Simulation summary

Formula  Space group  Case  Method  Remark  Result
half-Heusler TiPtGe  -  lutetium replacing titanium (Lu_Ti), 1-in-8 replacement  mBEEF  doubtful: the moment doesn't fit the electron count, so bands are partly filled on this k-mesh  total spin magnetic moment of the cell 0.545 Bohr magnetons; maximum local spin moment 0.071 Bohr magnetons
CrGa2AlO6  R3, rhombohedral  platinum replacing chromium (Pt_Cr), 1-in-4 replacement  r²SCAN  -  total spin magnetic moment of the cell 10 Bohr magnetons; maximum local spin moment 2.571 Bohr magnetons
CrTi2ZrN4  R3m  O substituting for N (next to 3 Cr and 3 Ti), 1 in 16  HSEsol  -  total spin magnetic moment of the cell 8.084 Bohr magnetons; maximum local spin moment 2.381 Bohr magnetons
GaAl5N5P  R3  O substituting for N (site 2 of 3), 1 in 10  GGA-PBEsol  -  total spin magnetic moment of the cell 0.997 Bohr magnetons; maximum local spin moment 0.261 Bohr magnetons
keatite (SiO2)  P43212, tetragonal  chromium replacing silicon (Cr_Si) (site 1 of 2), 1-in-12 replacement  GGA-PBEsol  -  total spin magnetic moment of the cell 2 Bohr magnetons; maximum local spin moment 1.517 Bohr magnetons
HfTiF6  Fm-3m  S substituting for F, 1 in 24  HSE  -  total spin magnetic moment of the cell 7 Bohr magnetons; maximum local spin moment 1.688 Bohr magnetons
K2UO4  Cmmm, orthorhombic  niobium replacing uranium (Nb_U), 12.5% Nb doping  GGA-PBEsol  -  total spin magnetic moment of the cell 0.992 Bohr magnetons; maximum local spin moment 0.147 Bohr magnetons
Sc2ZnSnN4  Pm, monoclinic  neutral nitrogen-site vacancy (V_N) (next to 3 Sc and 1 Sn), 32-site supercell  r2SCAN+D3(BJ)  -  total spin magnetic moment of the cell 1 Bohr magnetons; maximum local spin moment 0.069 Bohr magnetons
Ca2SnGeTe4  P2/m, monoclinic  antimony replacing tin (Sb_Sn), 1-in-4 replacement  r2SCAN+rVV10  -  total spin magnetic moment of the cell 1 Bohr magnetons; maximum local spin moment 0.414 Bohr magnetons
ilmenite-type ZnTiO3  -  yttrium replacing titanium (Y_Ti), 1-in-8 replacement  r²SCAN  -  total spin magnetic moment of the cell 0.999 Bohr magnetons; maximum local spin moment 0.075 Bohr magnetons
Na2AuBi  Cmcm, orthorhombic  tin replacing bismuth (Sn_Bi), 1-in-8 replacement  r²SCAN  doubtful  total spin magnetic moment of the cell 0.408 Bohr magnetons; maximum local spin moment 0.085 Bohr magnetons
Fr2HCl  R-3m, rhombohedral  neutral francium self-interstitial (Fr_i), 28-site supercell  RS-DDH  doubtful  total spin magnetic moment of the cell 1 Bohr magnetons
Li2FeBr4  Cmmm, orthorhombic  neutral bromine-site vacancy (V_Br) (4-fold site), 28-site supercell  r²SCAN  -  total spin magnetic moment of the cell 15 Bohr magnetons
GdFe2  Fd-3m, cubic  aluminum replacing iron (Al_Fe), 1-in-16 replacement  GGA-PBEsol  doubtful  total spin magnetic moment of the cell 79.14 Bohr magnetons
BaTiV2O8  C2/m, monoclinic  nitrogen replacing oxygen (N_O) (site 1 of 3), 1-in-32 replacement  GGA-PBEsol  -  total spin magnetic moment of the cell 1 Bohr magnetons; maximum local spin moment 0.540 Bohr magnetons
CaSnAs2O8  C2/m, monoclinic  neutral arsenic-site vacancy (V_As), 48-site supercell  BLYP  -  total spin magnetic moment of the cell 1.001 Bohr magnetons; maximum local spin moment 0.339 Bohr magnetons
Nb3Ni5Sb5  C2, monoclinic  neutral nickel-on-niobium antisite defect (Ni_Nb) (site 2 of 2), 26-site supercell  N12  doubtful  total spin magnetic moment of the cell 0.003 Bohr magnetons; maximum local spin moment 0.001 Bohr magnetons
ScIn2AlO6  C2/m, monoclinic  nitrogen replacing oxygen (N_O) (3-fold site), 1-in-24 replacement  r2SCAN+D3(BJ)-ATM  -  total spin magnetic moment of the cell 1 Bohr magnetons; maximum local spin moment 0.723 Bohr magnetons
rutile GeO2  P42/mnm  Rh substituting for Ge, 1 in 8  GGA-PBEsol  -  total spin magnetic moment of the cell 1 Bohr magnetons
ordered In0.2Ga0.8N  Cm, monoclinic  manganese replacing gallium (Mn_Ga) (site 3 of 4), 1-in-12 replacement  r²SCAN  -  total spin magnetic moment of the cell 4 Bohr magnetons; maximum local spin moment 3.333 Bohr magnetons
KFeTi2O6  C2/c  N substituting for O (site 3 of 3), 1 in 24  r²SCAN  not the ground state  total spin magnetic moment of the cell 19 Bohr magnetons; maximum local spin moment 3.798 Bohr magnetons
Mo3VSe8  P-6m2, hexagonal  neutral molybdenum-site vacancy (v_Mo) (site 1 of 2), 36-site supercell  r2SCAN+rVV10  doubtful  total spin magnetic moment of the cell 4.869 Bohr magnetons
Sn3Ge11Si2  P3m1  neutral Ge vacancy (site 6 of 11), 48-atom cell  r²SCAN  doubtful  total spin magnetic moment of the cell 0.325 Bohr magnetons; maximum local spin moment 0.035 Bohr magnetons
RbTbS2  R-3m, rhombohedral  neutral terbium-site vacancy (V_Tb), 28-site supercell  GGA-PBEsol  -  total spin magnetic moment of the cell 39 Bohr magnetons; maximum local spin moment 6.026 Bohr magnetons
FrRb3Se2  P-4m2, tetragonal  neutral francium-site vacancy (V_Fr), 24-site supercell  DFT-LDA  doubtful  total spin magnetic moment of the cell 0.198 Bohr magnetons; maximum local spin moment 0.015 Bohr magnetons
LiInP2O7  P21, monoclinic  neutral lithium self-interstitial (Li_i), 44-site supercell  r2SCAN+rVV10  -  total spin magnetic moment of the cell 1 Bohr magnetons; maximum local spin moment 0.251 Bohr magnetons
ScGa3Al2N6  P-4m2, tetragonal  neutral aluminum-site vacancy (V_Al), 48-site supercell  r²SCAN  -  total spin magnetic moment of the cell 1 Bohr magnetons; maximum local spin moment 0.403 Bohr magnetons
johannsenite (CaMnSi2O6)  -  vanadium replacing silicon, 1-in-8 replacement  r²SCAN  not the ground state  total spin magnetic moment of the cell 21 Bohr magnetons; maximum local spin moment 4.361 Bohr magnetons
TiP2O6F2  P-3, trigonal  silicon replacing phosphorus (Si_P), 1-in-6 replacement  r2SCAN+D3(BJ)  doubtful: the moment doesn't fit the electron count, so bands are partly filled on this k-mesh  total spin magnetic moment of the cell 0.776 Bohr magnetons; maximum local spin moment 0.047 Bohr magnetons
stannite-type Cu2ZnGeSe4  -  iron replacing zinc (Fe_Zn), 1-in-4 replacement  vdW-DF2  doubtful: the moment doesn't fit the electron count, so bands are partly filled on this k-mesh  total spin magnetic moment of the cell 3.627 Bohr magnetons; maximum local spin moment 3.042 Bohr magnetons
Ga3AlPAs3  P3m1, trigonal  sulfur replacing phosphorus (S_P), 1-in-4 replacement  DFT-LDA  doubtful  total spin magnetic moment of the cell 0.000 Bohr magnetons; maximum local spin moment 0.000 Bohr magnetons
LiRuBi2O6  P21/c, monoclinic  tin replacing bismuth (Sn_Bi), 1-in-8 replacement  r2SCAN+rVV10  not the ground state  total spin magnetic moment of the cell 11 Bohr magnetons; maximum local spin moment 1.621 Bohr magnetons